Computed values

Mg3HgSe4 (P-43m), (210) surface, ending in Hg (out of MgHg) over Se, half a plane of Mg and Se, from the bulk band edges; r²SCAN+rVV10; electron affinity: 4.30 eV